Calculated properties

Cs3In4Ga5 in I-4m2, no. 119 | r²SCAN with independent particles and r²SCAN's gap | electronic permittivity by independent particles 28.11 | spread of the onset of absorption between polarisations 0.21 eV